compound, system, theory, remark, Ce solution energy with fluorite CeO2 as the Ce source and monoclinic ZrO2 as the sink [eV per Ce], change in the vacuum level difference across the slab relative to the undoped slab (surface closer to the dopants minus surface farther away) [eV]
T-phase (P42/nmc) ZrO2 (101) film with 6 layers of metal ions and vacuum on both sides, "indexed on a 3.6 × 3.6 × 5.2 Å cell, bare, doped with 1 Ce for Zr per 45 Å² cell, dopants in the second cation layer", PBEsol on r2SCAN+rVV10 geometries, not checked against measurements, 0.238, 0.01